First-principles data

Task: estimate the DFT-r2SCAN result for Ni5Nb3O12 (space group R3).
Answer: bulk modulus 191 GPa

Task: estimate the r2SCAN+rVV10 result for Nb3W2Si3C (space group C2/m, no. 12).
Answer: density 9.78 g/cm³, energy above competing phases 55 meV/atom, cohesive energy 7.08 eV/atom and states at Fermi level 0.45 per eV per atom

Task: estimate the DFT-r2SCAN result for the Li2TiN2(001) surface (space group Pmma, no. 51).
Answer: surface energy 1.1 J/m2

Q: What does DFT-r2SCAN give for Sm2YAu3Sb4 (space group Cc, no. 9) (remark: 4f moments left out)?
A: The net moment is 0.0 μB/atom.

Q: What does DFT-r2SCAN give for a dilute Cu solute in Na7Li (space group Fm-3m)?
A: The heat of solution of Cu is 1.27 eV, the heat of solution of Cu at saturation is 1.34 eV, the change of volume by one atom of Cu is -57.1 Å³ and the excess of the heat at saturation over that from the element is 0.07 eV.

Task: estimate the DFT-HSE06 result for Ca2Mg4AsP3 (space group P-3m1, no. 164).
Answer: theoretical band gap 2.0 eV

Task: estimate the DFT-r2SCAN result for actinium oxyfluoride (space group R-3m, no. 166).
Answer: shear modulus 48 GPa and Young's modulus 126 GPa

Task: estimate the DFT-r2SCAN result for the (10-11) surface of Mo2N (space group P63/mmc).
Answer: surface energy 2.8 J/m2

Task: estimate the DFT-PBEsol result for Nb3WIr2Pt6 (space group Pmm2, no. 25).
Answer: bulk modulus 297 GPa

Q: What does DFT-r2SCAN give for the MgTaAs2(10-12) surface (space group P6_3/mmc, no. 194)?
A: The work function is 4.3 eV.

Task: estimate the DFT-r2SCAN result for BaZrIr4Al3 (space group P4/mmm).
Answer: shear modulus 70 GPa and Young's modulus 172 GPa

Q: What does G0W0 from r2SCAN (with r2SCAN's spin-orbit coupling added) give for NaTaSe2 (space group P-6m2)?
A: The theoretical least direct gap by G0W0 with spin-orbit coupling is 1.57 eV and the theoretical excess of the least direct gap over the band gap by G0W0 with spin-orbit coupling is 0.80 eV.